Task: estimate the PBE result for anti-CdI2-type Ti₂O [#164].
Answer: volume 12.3 Å³/atom

Q: What does PBE give for PtPd₃Si₂Ge₂ [#36] (remark: doubtful: it includes the strain energy of another functional's geometry)?
A: The energy of mixing from PtPd3Si4 and PtPd3Ge4 in the Cmc21 structure is 11.23 meV/atom.